First-principles data

SG4 gives cubic Cu4PtNb (F-43m) (+3.6% (001) biaxial strain, out-of-plane dimension fixed) a density of states within about 0.2 eV of the Fermi level of 0.612 states/eV per atom, an energy relative to the unstrained cell of 42.87 meV/atom and a mean in-plane stress, positive in tension of 14.13 GPa. r2SCAN gives monoclinic CoSi2 (C2/m) a density of states within about 0.2 eV of the Fermi level of 0.385 states/eV per atom and an energy relative to the I4/mcm structure of -28.94 meV/atom.